Computed values

crystal; space group; theory; theoretical smallest valence-to-conduction band separation at the same k-point [eV]; experiment
arsenic trioxide; #43; HSE06 hybrid DFT; 5.13; As2O3 (monoclinic, P21/c): band gap 4.0 eV
K2Ag2SnS4; #70; HSE06 hybrid DFT; 2.58; -